DFT-r2SCAN predicts that VN(20-21) surface (space group P63/mmc) has a surface energy of 2.5 J/m². DFT-r2SCAN predicts that PtGeF6(111) surface (space group Fm-3m) (remark: perhaps lowered by a distortion) has a surface energy of 0.2 J/m². r2SCAN+rVV10 gives ordered In0.5Ga0.5Se0.5S0.5(10-17) surface (space group R3m) (remark: may be polar) a surface energy of 0.6 J/m². DFT-r2SCAN gives the (10-13) surface of Fe3Ga2Ge (space group P6/mmm) a surface energy of 1.8 J/m². r2SCAN+rVV10 predicts that CsRb2AuPb2Sn2(110) surface (space group Pmmn) has a surface energy of 0.3 J/m². DFT-r2SCAN gives Co2Pd14S7(100) surface (space group P-43m) a surface energy of 1.2 J/m². DFT-r2SCAN predicts that Bi2Te2O7(11-1) surface (space group C2/m) has a surface energy of 0.1 J/m². DFT-r2SCAN predicts that MoCo(111) surface (space group Cmme) has a surface energy of 2.6 J/m². DFT-r2SCAN gives CsBaAs(331) surface (space group F-43m) a surface energy of 0.2 J/m². r2SCAN+rVV10 gives Cs2SrCdI6(11-1) surface (space group P21/c) a surface energy of 0.2 J/m². DFT-PBEsol gives V3Mn4Ga(310) surface (space group Im-3m) a surface energy of 3.2 J/m². DFT-r2SCAN predicts that the (2-1-12) surface of Cr2Se3 (space group P-31c) has a surface energy of 0.7 J/m². DFT-r2SCAN predicts that tetragonal Heusler Pt2MnGa(213) surface has a surface energy of 1.5 J/m². DFT-r2SCAN predicts that Mn3SiB(11-24) surface (space group P-6m2) has a surface energy of 1.8 J/m². DFT-r2SCAN gives ordered Zr0.5Ti1.5C(0001) surface (space group P-3m1) a surface energy of 1.5 J/m². DFT-r2SCAN predicts that CdHf2O5(310) surface (space group Cc) has a surface energy of 1.4 J/m².